Task: estimate the DFT (r2SCAN) result for rhombohedral O6 Re1 Sb1 (R-3).
Answer: formation energy -1.50 eV per atom

Q: What does r2SCAN+U give for tetragonal potassium silver oxide (KAgO) (I4/mmm)?
A: The formation energy is -0.94 eV per atom.

Task: estimate the DFT (r2SCAN) result for orthorhombic palladium lead arsenide (Pd4PbAs3) (Imm2).
Answer: formation energy -0.34 eV per atom

Q: What does DFT (r2SCAN) give for double perovskite Ba2MgTeO6?
A: The formation energy is -2.54 eV per atom.